{"compound": "the reaction AlF2I* → AlF2* + I* on Al-terminated D023-ZrAl3(110)", "method": "optB88-vdW//rev-vdW-DF2", "remark": "the same calculation in rev-vdW-DF2 missed its lab check", "activation energy from the adsorbed reactant [eV]": 0.10, "E_TS relative to the gas-phase reactant [eV]": -2.34}
{"compound": "NH₄⁺-assisted Zr–O cleavage by aqueous HF₂⁻ in the Zr(OH)₃-OZr(OH)₃ model of ZrO₂", "system": "3 further explicit waters, etchant at 1 mol/L, its parts already together, an alternative to the lowest path found, a path on which the metal first binds the new group", "method": "PBE0-D3(BJ)/SMD//B3LYP-D4", "remark": "this method missed its lab check; the metal has fewer neighbors than in many solids, so may react far more easily than its film; the metal may hold too few waters; ωB97M-V's barriers on metals are below measured ones; forms with a further bridge, which can be much lower, were left out", "Gibbs energy of activation at 25 °C taken as the largest increase from the reactants or any preceding minimum [kJ mol⁻¹]": 40.6}
{"compound": "amorphous In-Ga-O with In:Ga = 2:1", "system": "mean spectrum of 8 random O atoms, defect-free, quenched sample 2, 1 eV broadening, energy scale calibrated to ZnO's measured peak", "method": "LAK with a full core hole on r²SCAN geometries", "remark": "not checked against measurements; a learned potential made the glass", "oxygen K-edge photoabsorption cross section at peak 1 of 2 [Mb]": 0.95, "σ_peak (O K-edge, 2nd of 2 peaks) [Mb]": 0.72}
{"compound": "isolated In atom adsorbed at the B-type ledge of Ag(111) (triangular microfacet geometry)", "method": "transition-state theory on RPBE with r²SCAN+rVV10's prefactor", "remark": "the same calculation in r2SCAN+rVV10 missed its lab check on barriers", "jump rate per path over the step edge to the lower terrace at 25 °C [s⁻¹]": 1.7e+08, "jump rate per path over the step edge to the lower terrace at 100 °C [s⁻¹]": 9.7e+08, "jump rate per path over the step edge to the lower terrace at 250 °C [s⁻¹]": 7e+09, "jump rate per path over the step edge to the lower terrace at 400 °C [s⁻¹]": 2.1e+10}
{"compound": "the gas-phase ligand exchange Ta(CH3)3Cl2 + SiH3N(CH3)2 → Ta(N(CH3)2)(CH3)3Cl + SiH3Cl", "method": "ωB97M-V//ωB97X-D3(BJ)", "remark": "not checked against measurements", "H(TS) − H(separated reactants) at 298 K on the singlet (S = 0) surface [kJ mol⁻¹]": 65.1}
{"compound": "clean (111) surface of palladium", "system": "C atom (bonded to 3 H and C) of intact adsorbed acetic acid, coverage 0.95 per nm²", "method": "r²SCAN ΔSCF on r²SCAN+rVV10 geometries", "remark": "the hole is probably overscreened in this small cell; a charge-transfer final state, so the main line may lie higher", "BE(C 1s) relative to the Fermi edge with single-line experimental calibration [eV]": 285.73}
{"compound": "ordered Ga₀.₂₅Al₀.₇₅P", "space_group": "#215", "system": "Mg dopant on an Al site, an ordered alloy", "method": "DD-RSH-CAM", "remark": "a further charge may be stable; this method missed its lab check", "most positive stable charge state [e]": 0.00, "lowest stable charge state [e]": -1}
{"compound": "amorphous In-Ga-Zn-O (In:Ga:Zn = 1:3:6)", "system": "O atom (bonded to 2 Ga and 1 Zn; 3.29 Å from the defect) at interstitial H (charge -1; as H on metal; nearest metals Ga at 1.6 Å, Ga at 2.0 Å, Ga at 2.9 Å, In at 3.0 Å and Zn at 3.3 Å)", "method": "HSE06 on r²SCAN geometries", "remark": "such values missed their lab check; a learned potential made the glass; usually not the lowest form at this charge", "¹⁷O NMR quadrupolar coupling parameter C_Q [MHz]": 5.74}
{"compound": "NiAl (nickel monoaluminide)", "space_group": "#221", "system": "random distribution of Cu on the Ni sublattice, 6.1 per 100 lattice sites, or 12% of the Ni sites", "method": "GGA-PBEsol", "ρ [g/cm^3]": 6.06, "relative volume difference from the pristine crystal with the same number of sites (uncertain by 0.5 percentage points or more) [%]": 1.3}
{"compound": "beta-Ga2O3", "space_group": "C2/m", "system": "K on Ga's site, on the Ga site with 6 O neighbours at a mean 2.00 Å, net spin 0 μB at charge 0 and 1 μB at charge -1", "method": "HSE", "remark": "a lower electronic state was found; one charge is never the lowest (negative U); such values missed their lab check", "E_rel (q = 0, from the q = -1 geometry) [eV]": 2.57, "Huang–Rhys factor S for relaxation in charge state 0 from the geometry of charge state -1": 34, "accepting-mode phonon energy ħΩ for charge state 0, along the 0/-1 configuration coordinate [meV]": 75, "accepting-mode phonon energy ħΩ for charge state -1, along the 0/-1 configuration coordinate [meV]": 33}
{"compound": "mixed adlayer of H₂S, SH and H on sphalerite-structure ZnS(110), formed by adsorbing one molecule per top-layer Zn and dissociating a third of the molecules", "system": "band of the Mo-O stretch of O bonded to Mo (the higher in wavenumber of 2 such; one mode per cell) at the reacting site after the step S-H* + MoO2Cl2 → S-MoO2Cl* + HCl, 1.2 nm² cell", "method": "r²SCAN+rVV10", "remark": "the product may have lower forms", "harmonic wavenumber [cm⁻¹]": 1009, "ω_harm (D in place of H) [cm⁻¹]": 1009}
{"compound": "β-Si3N4", "space_group": "P63/m", "system": "Ti on Si's site next to a vacancy of N, on the N site with 3 Si neighbours at a mean 1.74 Å, net spin 1 μB at charge -2 and 2 μB at charge -3", "method": "r²SCAN", "remark": "the spin is unsure; such values missed their lab check", "luminescence band width at 0 K for capture of a hole by the defect with charge -3 [eV]": 0.53}
{"compound": "gaseous TiCp(OH)2", "system": "name: (cyclopentadienyl)dihydroxotitanium", "method": "binary-encounter-Bethe (BEB) theory on Hartree-Fock orbitals with an ωB97M-V threshold", "remark": "not checked against measurements", "electron collisional ionisation rate coefficient in a Maxwellian plasma with kT_e = 2 eV [m³/s]": 6e-16, "electron collisional ionisation rate coefficient in a Maxwellian plasma with kT_e = 3 eV [m³/s]": 4e-15, "electron collisional ionisation rate coefficient in a Maxwellian plasma with kT_e = 5 eV [m³/s]": 2.3e-14}
{"compound": "free-standing 4-cation-layer film of hexagonal P-3m1 La₂O₃ with (0001) faces", "system": "indexed on a 3.9 × 3.9 × 6.1 Å cell, 2×2 cell, with 3 × (O replaced by NH) on each face per 53 Å² cell", "method": "r²SCAN+rVV10", "remark": "not checked against measurements; sensitive to the arrangement of H; the k-mesh can miss a band edge", "E_vac − E_CBM(bulk) averaged over both faces [eV]": 1.21}
{"compound": "adsorbed H atom on δ-phase Ni₂Si(100) (setting b < a < c) with Ni termination and a precoverage of 7.6 CH₃ per nm²", "system": "1.05 nm² cell", "method": "rev-vdW-DF2", "remark": "this method missed its lab check on clean surfaces; the search may have missed a lower arrangement of the layer", "formation energy E_f with respect to gaseous H₂ [eV]": -0.05, "adsorption energy relative to that on the clean surface (positive = destabilized) [eV]": 0.22}
{"compound": "O dangling bond (backed by one Si) with added OH near the interface of SiO2 on Si0.75Ge0.25(001) strained to Si", "system": "5.4 Å into the amorphous SiO2 from interface 1", "method": "r²SCAN", "remark": "one site in one model; the site was built around H, so may be tight; a lower structure may be missing; not checked against measurements", "passivation reaction energy (negative if exothermic) exchanging atoms with O₂ molecules and H₂ molecules at a Fermi level at mid-gap of Si₀.₇₅Ge₀.₂₅ [eV]": -0.75, "ΔE_r of passivation by H₂O releasing 1/2 H₂ (ΔE_r < 0 exothermic), E_F = midgap of Si₀.₇₅Ge₀.₂₅ [eV]": 1.73}
{"compound": "O_i near the interfaces of Hf₀.₅Zr₀.₅O₂ with a SiO₂ interlayer on Si(001)", "system": "0.6 Å into the Si from interface 1, the upper (001) face of Si against SiO2, bonded to 2 Si at charge 0, bonded to 2 Si at charge -2", "method": "HSE", "remark": "one site in one model; one charge is only metastable; its rebonding leaves an atom further out short of a bond; the defect moves or rebonds away from this site; not converged with the cell's size; its depth differs with its charge; this method missed its lab check", "trap energy E_T − E_V for the 0/-2 transition, referenced to the Si valence band [eV]": 1.33, "(0/-2) charge transition level below the CBM of Si [eV]": -0.20, "E_t − E_v (0/-2), a-SiO₂ [eV]": 5.19, "E_C − E_t (0/-2, a-SiO₂) [eV]": 2.28, "E_t − E_v (0/-2), a-Hf₀.₅Zr₀.₅O₂ [eV]": 4.43, "E_C − E_t (0/-2, a-Hf₀.₅Zr₀.₅O₂) [eV]": 0.88}
{"compound": "clean (110) surface of molybdenum", "system": "band of the C-H stretch of CH bonded to two C, Mo and Pt (mixed with the C-H stretch of CH bonded to two C and three Mo; one mode per cell) at the reacting site after the step Pt(MeCp)Me3 → Pt(MeCp)Me2* + Me*, 1.1 nm² cell", "method": "r²SCAN+rVV10", "remark": "not checked against measurements; other bonds also changed, which the equation doesn't show; the product may have lower forms", "integrated IR absorption intensity per cell, polarised along the surface normal [km/mol]": 0.3}
{"compound": "amorphous In-Ga-Zn oxide (In:Ga:Zn = 3:2:1)", "system": "O atom (bonded to 1 In, 1 Ga and 1 Zn; 3.31 Å from the defect) at an O vacancy (charge 0; the missing O was bonded to 3 In; nearest metals In at 1.7 Å, In at 2.0 Å, In at 2.3 Å, Ga at 3.0 Å and Ga at 3.5 Å)", "method": "LAK on r²SCAN geometries", "remark": "such values missed their lab check; a learned potential made the glass; the sign means little, as η is near 1", "¹⁷O NMR quadrupolar coupling parameter C_Q [MHz]": 4.05}
{"compound": "sinoite (disilicon dinitride oxide)", "system": "C interstitial, in the lowest form on its migration path", "method": "r²SCAN", "remark": "a rival form or path lies close; not checked against measurements", "lowest eigenvalue of the elastic dipole tensor in charge state -2, with the Fermi level at the VBM (positive for lattice expansion) [eV]": 5.7, "intermediate principal value of the elastic dipole tensor (positive = expansive) for charge state -2, Fermi level at the VBM [eV]": 12.9, "maximum eigenvalue of the elastic dipole tensor P_ij for q = -2 and E_F = E_VBM (positive = expansive) [eV]": 18.0}
{"compound": "amorphous In-Zn-O with In:Zn = 1:2", "system": "O atom (neighbours Zn at 1.93 Å (which has 4 O), Zn at 2.00 Å (3 O), In at 2.15 Å (5 O), Zn at 2.45 Å (6 O); 2.92 Å from the defect) at interstitial H (charge -1; as H on metal; nearest metals Zn at 1.6 Å, Zn at 1.8 Å, Zn at 2.5 Å, In at 2.9 Å and Zn at 3.3 Å)", "method": "r²SCAN", "remark": "such values missed their lab check; a learned potential made the glass; usually not the lowest form at this charge", "¹⁷O NMR quadrupolar coupling parameter C_Q [MHz]": 2.66, "quadrupolar asymmetry parameter η_Q": 0.29}
{"compound": "Si (Fd-3m) with S on 1.56% of the Si sites (7.7×10²⁰ cm⁻³)", "system": "periodic array of neutral dopants, at the undoped r2SCAN lattice", "method": "r²SCAN", "direction-averaged linear strain of the lattice at zero stress [%]": -0.038, "dopant-induced linear strain normalized to dopant density [Å³]": -0.49}
{"compound": "amorphous In-Zn-O with In:Zn = 1:1", "system": "O atom (of those within 4 Å) whose 1s level changes most at an O vacancy (charge 0)", "method": "r²SCAN ΔSCF", "remark": "not checked against measurements; a learned potential made the glass; some sites may ionize in a larger cell; some sites aren't minima in HSE06; some sites include a lasting rearrangement of the glass", "ΔE_B(O 1s) relative to the O average in the defect-free film (mean of 25 sites) [eV]": -0.03, "minimum ΔE_B(O 1s) over 25 sites, referenced to the mean for O in the defect-free film [eV]": -0.52, "highest O 1s core-level shift among 25 sites, relative to the mean O 1s binding energy of the defect-free film [eV]": 0.70, "1σ spread of the O 1s core-level binding-energy shift over 25 sites [eV]": 0.29, "O 1s XPS binding energy shift from the oxygen average of the defect-free film, mean of the 10 sites coordinated to 2 In and 2 Zn [eV]": -0.02, "O 1s XPS binding energy shift from the oxygen average of the defect-free film, mean of the 3 sites coordinated to 3 In and 1 Zn [eV]": 0.05}
{"compound": "corundum (alumina)", "system": "As dopant on an O site, neutral, 1 unpaired electron", "method": "HSE", "on-site IFC of As (softest axis) [eV/Å²]": 9.7, "intermediate principal on-site spring constant k_mid of arsenic [eV/Å²]": 29.3, "on-site force constant of As along the stiffest direction [eV/Å²]": 41.1}